1. otherwise H-covered Si(001)-2×1, strained by −1.5% in its plane, reaction Cl* + H* → HCl(g) (recombinative desorption) with one atom from each of two neighbouring top atoms that aren't dimerised (SiH-Cl and SiH-H), 2.29 nm² cell: transition-state theory on r2SCAN+rVV10 (remark: this method missed its lab check on barriers; a lower path may exist) log10 of the rate constant of crossing the barrier in s⁻¹ (400 °C) -2.2, log10 of the rate constant of crossing the barrier in s⁻¹ (600 °C) 1.3, log10 of the rate constant of crossing the barrier in s⁻¹ (800 °C) 3.5, log10 of the rate constant of crossing the barrier in s⁻¹ (1000 °C) 5.0
2. β-Si3N4(0001) with 6.0 NH2 and 6.0 NH per nm², etch step (*N)2(*NH)SiH + HF(g) + H2O(g) → (*N)2(*NH)SiF + H2(g) + H2O(g) (HF replacing H, with H2O as the proton's relay), 1.50 nm² cell: transition-state theory on HSE06-D3(BJ)//r2SCAN+rVV10 with a CCSD(T) cluster correction (remark: r2SCAN+rVV10 missed its lab check on barriers; a higher saddle may lie on the way) log10 of the rate constant of crossing the barrier in s⁻¹ (from the adsorbed state, 25 °C) -25.2, log10 of the rate constant of crossing the barrier in s⁻¹ (from the adsorbed state, 250 °C) -9.0, log10 of the rate constant of crossing the barrier in s⁻¹ (from the adsorbed state, 600 °C) -0.4